crystal & symmetry & system & functional & remark & result \\
\hline
NbV2Fe3 & P4/mmm & - & r2SCAN+SOC & - & magnetic anisotropy constant -0.11 MJ/m³; magnetic anisotropy energy -0.011 meV per magnetic atom \\
BiNp$_2$N$_2$ & I4/mmm, no. 139 & - & DFT-r2SCAN & - & volume 20.6 Å³/atom \\
BiAuSeS & R3m, no. 160 & - & r2SCAN and r2SCAN+rVV10 & signs depend on the cell's orientation & Pockels coefficient (r51) 0.11 pm/V \\
AgZn3InS5 & P1 & Mn on Zn's site, site 1a at 0.5 0.94 0.79, in the growth that favours it most & r2SCAN with HSE06 band edges & - & formation energy with Fermi level in mid gap 0.04 eV \\
MgCrB4 & P6/mmm & - & r2SCAN+SOC & - & orbital moments (spins along c, Cr) -0.016 μB \\
LaYPd$_2$Ga$_2$ & P$\bar{3}$m1, no. 164 & neutral Pd vacancy (V$_{Pd}$), Pd-rich & DFT-r2SCAN & - & unrelaxed formation energy 2.44 eV \\
Sr$_4$RhAu & P4/mmm, no. 123 & 197Au Mössbauer spectroscopy & DFT-r2SCAN & - & quadrupole splitting (Au) -0.12 mm/s; field gradient Vzz (Au) -1.14 ×10²¹ V/m²; field gradient's asymmetry (Au) 0.00 \\
PtSiSb & Pbca, no. 61 & N-on-Sb substitution (N$_{Sb}$) & DFT-HSE06 & - & transition level above valence band (-1/-2) 0.34 eV; transition level below conduction band (-1/-2) 0.05 eV \\
Ir$_x$Ti$_{1-x}$O$_2$ (x = 0.75) & P4$_2$/mnm, no. 136 & random substitutional alloy & DFT-r2SCAN & - & net spin moment 0.03 μB/atom \\
Zr$_2$CrZn & P4/mmm, no. 123 & - & r2SCAN+SOC & - & magnetic anisotropy constant 0.83 MJ/m³; magnetic anisotropy energy 0.38 meV per magnetic atom; magnetic anisotropy field 7.5 T; magnetic hardness parameter 3.67; bound on the energy product 15 kJ/m³ \\
Pd$_5$Ag$_5$Au$_2$ & C2/m, no. 12 & - & DFT-r2SCAN & - & field gradient Vzz (Au) -4.39 ×10²¹ V/m²; field gradient's asymmetry (Au) 0.54; quadrupole coupling size (Au) 58.1 MHz; highest NQR line (Au) 30.4 MHz \\
Ca$_5$VO$_6$ & C2/m, no. 12 & - & r2SCAN+SOC & - & magnetic anisotropy constant 0.0070 MJ/m³; magnetic anisotropy energy 0.0068 meV per magnetic atom \\